Relaxed structures from a DFT study of these cases:
- interstitial F in CuAl (C2/m)
- off-center F on Al's site in CuAl (C2/m)
- interstitial F next to a vacancy of Cu in CuAl (C2/m)
- F at a vacancy of Cu near Cu on Al's site in CuAl (C2/m)

They can include metastable forms and reference structures, such as a clean host or a free molecule. Learned potentials proposed many of the starting structures, and made any amorphous part.

A periodic cell (Al119Cu120F), relaxed in r2SCAN:
240
Lattice="-8.0556 -12.1939 -5.623 -8.0556 12.1939 -5.623 15.8991 0 -5.6252" pbc="T T T"
Cu -2.429 -0.025 -15.638
Al -0.166 0.004 -14.289
Al 3.811 -4.061 -14.057
Al -2.159 -2.029 -14.097
Al 3.81 0.003 -14.057
Al -2.173 2.021 -14.064
Al 3.819 4.075 -14.055
Al -8.173 -0.009 -14.046
Al 1.792 -2.032 -13.846
Al -4.175 -0.001 -13.83
Al 1.8 2.038 -13.843
Cu 5.706 -8.112 -12.589
Cu 5.698 -4.061 -12.597
Cu -0.297 -2.032 -12.603
Cu -6.283 0.003 -12.591
Cu 5.693 0.004 -12.598
Cu -0.29 2.033 -12.601
Cu 5.698 4.063 -12.592
Cu -0.285 6.093 -12.599
Cu 4.046 6.118 -12.552
Cu 5.694 8.055 -12.563
Cu 4.054 -6.094 -12.53
Cu -1.932 -4.063 -12.534
Cu -7.945 -2.035 -12.502
Cu 4.049 -2.03 -12.527
Cu -1.927 -0.001 -12.525
Cu -7.927 2.031 -12.536
Cu 4.05 2.037 -12.53
Cu -1.938 4.063 -12.535
Al 6.277 10.179 -11.472
Al 0.416 -8.145 -11.281
Cu 1.858 -6.105 -11.251
Al 6.402 -6.087 -11.262
Cu -4.129 -4.065 -11.251
Al 0.406 -4.067 -11.281
Al -5.584 -2.032 -11.266
Al 6.394 -2.027 -11.272
Al -11.585 0.003 -11.274
Al 0.408 0.001 -11.276
Cu -10.127 2.037 -11.25
Al -5.584 2.034 -11.277
Al 6.394 2.032 -11.272
Al 0.409 4.067 -11.273
Al 6.404 6.087 -11.257
Al 0.373 8.112 -11.275
Al 3.344 8.221 -11.348
Al 6.43 -10.127 -11.241
Al 3.312 -8.144 -11.228
Al -2.68 -6.098 -11.234
Al 3.306 -4.065 -11.219
Cu -10.136 -2.034 -11.234
Al -2.676 -2.033 -11.232
Cu 1.857 -2.031 -11.249
Al -8.682 0.004 -11.212
Cu -4.131 0.001 -11.246
Al 3.311 0.003 -11.216
Al -2.683 2.033 -11.232
Cu 1.859 2.038 -11.246
Cu -4.135 4.068 -11.246
Al 3.314 4.079 -11.221
Al -2.681 6.096 -11.22
Cu 1.863 6.114 -11.248
Cu 5.651 -8.122 -9.958
Cu -0.338 -6.102 -9.973
Cu -6.334 -4.07 -9.972
Cu 5.647 -4.063 -9.967
Cu -12.329 -2.03 -9.966
Cu -0.336 -2.033 -9.968
Cu -6.335 0.005 -9.962
Cu 5.664 -0.001 -9.957
Cu -12.317 2.037 -9.959
Cu -0.34 2.032 -9.965
Cu -6.333 4.067 -9.97
Cu 5.651 4.066 -9.956
Cu -0.343 6.088 -9.957
Cu 5.632 8.161 -10
Cu 4.005 -10.164 -9.903
Cu -1.983 -8.132 -9.907
Cu 4 -6.099 -9.899
Cu -1.98 -4.068 -9.905
Cu -7.986 -2.034 -9.896
Cu 4.007 -2.031 -9.892
Cu -13.967 0.003 -9.897
Cu -1.982 0.002 -9.901
Cu -7.983 2.037 -9.901
Cu 4.008 2.034 -9.896
Cu -1.989 4.061 -9.897
Cu 3.998 6.128 -9.921
Cu -2.007 8.117 -9.882
Cu 3.974 10.158 -9.877
Al 1.913 -10.173 -8.665
Al -4.076 -8.135 -8.657
Al 1.912 -6.098 -8.652
Al -4.074 -4.068 -8.665
Al 7.888 -4.094 -8.658
Al 1.916 -2.03 -8.651
Al -4.077 0.003 -8.672
Al 7.942 -0.015 -8.658
Al -10.071 2.035 -8.653
Al -4.084 4.077 -8.656
Al 7.912 4.058 -8.651
Al 1.915 6.098 -8.659
Al 7.889 8.127 -8.667
Al 7.91 -8.12 -8.648
Al -10.065 -6.088 -8.65
Al -10.072 -2.032 -8.647
Al 1.914 2.03 -8.649
Al -10.047 6.088 -8.641
Al -4.096 8.12 -8.647
Al 1.914 10.169 -8.569
Al -6.101 -2.039 -8.45
Al -0.103 -8.132 -8.443
Al -6.088 -6.097 -8.442
Al 5.878 -6.096 -8.431
Al -0.104 -4.067 -8.439
Al 5.897 -2.035 -8.431
Al -0.105 0 -8.435
Al -6.098 2.045 -8.446
Al 5.897 2.026 -8.438
Al -0.108 4.063 -8.435
Al 11.875 4.06 -8.429
Al -6.127 6.107 -8.42
Al 5.876 6.111 -8.447
Al -0.092 8.135 -8.448
Al 9.844 -2.097 -8.262
Al -8.198 8.245 -8.255
Al -2.125 -10.161 -8.224
Al -8.096 -8.105 -8.215
Al 3.867 -8.131 -8.22
Al -2.119 -6.101 -8.227
Al 9.873 -6.068 -8.215
Al -8.108 -4.061 -8.216
Al 3.867 -4.064 -8.217
Al -2.116 -2.033 -8.228
Al -8.121 0.002 -8.228
Al 3.872 0.001 -8.217
Al -2.125 2.034 -8.217
Al 9.87 2.023 -8.236
Al -8.114 4.059 -8.222
Al 3.866 4.069 -8.224
Al -2.13 6.1 -8.216
Al 9.854 6.099 -8.222
Al 3.866 8.137 -8.228
Al -2.145 10.151 -8.197
F 11.053 -0.911 -7.34
Cu -4.216 -10.156 -6.975
Cu 1.777 -8.13 -6.98
Cu -4.209 -6.1 -6.98
Cu 1.773 -4.064 -6.969
Cu -4.21 -2.044 -7.011
Cu 7.798 -2.033 -6.974
Cu 1.776 0 -6.969
Cu -4.219 2.047 -6.981
Cu 7.778 2.016 -6.975
Cu 1.776 4.063 -6.976
Cu -4.226 6.094 -6.971
Cu 7.763 6.092 -6.98
Cu 1.773 8.123 -6.962
Cu -4.229 10.162 -6.969
Cu -5.853 -8.127 -6.911
Cu 0.13 -6.097 -6.912
Cu -5.854 -4.064 -6.909
Cu 6.117 -4.061 -6.902
Cu 0.13 -2.033 -6.916
Cu -5.869 0.005 -6.943
Cu 6.127 -0.006 -6.912
Cu 13.814 0.136 -6.942
Cu 0.125 2.031 -6.904
Cu 12.123 2.012 -6.923
Cu -5.862 4.07 -6.908
Cu 6.118 4.065 -6.92
Cu 0.128 6.097 -6.911
Cu -5.888 8.135 -6.917
Al -3.521 -0.005 -5.754
Al -3.501 -4.072 -5.69
Al 2.478 6.095 -5.654
Al -3.534 8.128 -5.653
Al -6.591 -10.154 -5.592
Cu -8.038 -8.107 -5.616
Al -3.527 -8.12 -5.637
Al -0.615 -8.129 -5.608
Al -6.58 -6.091 -5.597
Cu -2.063 -6.102 -5.63
Al 2.466 -6.096 -5.643
Cu -8.045 -4.054 -5.619
Al -0.621 -4.06 -5.593
Cu 3.918 -4.067 -5.624
Al -6.603 -2.023 -5.622
Cu -2.065 -2.031 -5.621
Al 2.466 -2.033 -5.636
Al 5.369 -2.034 -5.597
Al 11.372 -0.066 -5.591
Cu -8.053 0.006 -5.639
Al -0.618 -0.007 -5.592
Cu 3.924 -0.001 -5.627
Al 8.448 -0.024 -5.612
Al -6.592 2.034 -5.606
Cu -2.071 2.024 -5.607
Al 2.473 2.031 -5.646
Al 5.382 2.029 -5.608
Cu 9.929 1.988 -5.642
Cu -8.051 4.061 -5.622
Al -3.525 4.06 -5.637
Al -0.617 4.064 -5.596
Cu 3.926 4.061 -5.627
Al -6.608 6.101 -5.588
Cu -2.071 6.095 -5.625
Cu -8.065 8.146 -5.628
Al -0.627 8.125 -5.596
Al -6.626 10.166 -5.597
Cu 9.821 -2.12 -5.406
Cu -4.288 -2.039 -4.454
Cu -5.899 -8.118 -4.27
Cu -4.24 -6.067 -4.312
Cu 0.078 -6.094 -4.285
Cu -5.886 -4.073 -4.259
Cu 1.72 -4.073 -4.327
Cu 0.089 -2.033 -4.313
Cu 7.647 -2.043 -4.306
Cu -5.861 0.007 -4.329
Cu 1.729 0.01 -4.33
Cu 6.059 0.003 -4.268
Cu -4.237 2.008 -4.313
Cu 0.089 2.031 -4.286
Cu 7.72 2.029 -4.343
Cu -5.899 4.061 -4.276
Cu 1.731 4.068 -4.347
Cu -4.262 6.097 -4.335
Cu 0.08 6.098 -4.273
Cu -5.912 8.133 -4.274
Al -3.717 -0.116 -3
Al 3.972 0.004 -3.026
Al -1.962 2.095 -2.996
Al -3.882 -3.923 -2.877
Cu -2.017 -2.035 -2.878
Al 1.946 -2.031 -2.816
Al 1.942 2.028 -2.801
Al -0.116 -0.108 -2.636
Cu 2.186 -0.001 -1.293
Cu 0.01 0.002 -0.004
